Computed values

When IrCrS (space group Cmcm, #63) is calculated with HSE12, the DOS within ~0.2 eV of E_F is 0.261 states/eV per atom. We ran r2SCAN on CoIrAg (space group I4mm) and found that its DOS within ~0.2 eV of E_F is 0.731 states/eV per atom, its mean magnitude of the group velocity on the Fermi surface is 4.606 10⁵ m/s, its electron spin polarization in an energy window around E_F is -30.71 % and its maximum site-projected spin moment is 2.098 μ_B. We ran r2SCAN on MoTaCN (space group Imm2, #44) and found that its DOS within ~0.2 eV of E_F is 0.047 states/eV per atom. We ran optPBE-vdW on PdTi3 (space group Cmcm, #63) and found that its DOS within ~0.2 eV of E_F is 1.369 states/eV per atom. When GaPt7 (space group Fm-3m, #225) is calculated with HSE06 (remark: doubtful), the DOS within ~0.2 eV of E_F is 0.922 states/eV per atom. We ran HSE06 on Zn3Te2Se (space group Immm) and found that its DOS within ~0.2 eV of E_F is 0.210 states/eV per atom. We ran mBEEF on W2Al (space group I4/mcm) and found that its DOS within ~0.2 eV of E_F is 0.605 states/eV per atom. When Zn3PbSe2Te2 (space group Cm, #8) is calculated with PBEsol, the DOS within ~0.2 eV of E_F is 0.209 states/eV per atom. We ran HSE06 on Pd3Mg (space group I4/mmm) and found that its DOS within ~0.2 eV of E_F is 0.265 states/eV per atom and its mean magnitude of the group velocity on the Fermi surface is 4.157 10⁵ m/s. We ran vdW-DF-C09 on Ag3AuPt2 (space group P4/mmm, #123) (at a pressure of 3 GPa) and found that its DOS within ~0.2 eV of E_F is 0.445 states/eV per atom. We ran r2SCAN+D3(BJ) on 1T-hafnium ditelluride (at a pressure of 1 GPa) and found that its DOS within ~0.2 eV of E_F is 0.188 states/eV per atom and its mean magnitude of the group velocity on the Fermi surface is 3.920 10⁵ m/s. When TiRuNiAl (space group P4mm) is calculated with rSCAN, the DOS within ~0.2 eV of E_F is 0.336 states/eV per atom and the mean magnitude of the group velocity on the Fermi surface is 4.077 10⁵ m/s. We ran vdW-DF3-opt1 on WCu3Al4 (space group Cmmm) and found that its DOS within ~0.2 eV of E_F is 0.326 states/eV per atom. When RuKO3 (space group P21/m, #11) is calculated with PBEsol, the DOS within ~0.2 eV of E_F is 0.593 states/eV per atom, the electron spin polarization in an energy window around E_F is 4.51 % and the maximum site-projected spin moment is 0.266 μ_B. We ran SCAN+rVV10 on YZrPSe (space group R3m) and found that its DOS within ~0.2 eV of E_F is 0.276 states/eV per atom and its mean magnitude of the group velocity on the Fermi surface is 3.270 10⁵ m/s. When Al3AgSc4 (space group I4/mmm, #139) is calculated with r2SCAN-L, the DOS within ~0.2 eV of E_F is 0.643 states/eV per atom.